First-principles data

formula, space group, system, functional, result
Sc3Si, No. 221, -, HSE06 hybrid DFT, calculated energy band gap 0.0 eV
Li7Mn5O12, No. 10, -3% biaxial strain in the (100) plane, MACE-MPA-0 (machine-learned potential), average volume per atom 9 Å³ per atom
Zn3CdGa2N2O4, P1, -1.5% uniaxial strain along [100], r2SCAN meta-GGA, unit cell dimension a 5.241 Å; lattice constant b 5.664 Å; lattice constant c 5.721 Å; density 6.061 g cm⁻³; mean distance to the closest neighbouring atom 1.939 Å; shortest N–X distance (X in the first shell) 1.876 Å
rhombohedral Po, -, -, PET-MAD-S 1.6 (machine-learned potential), compression modulus 44 GPa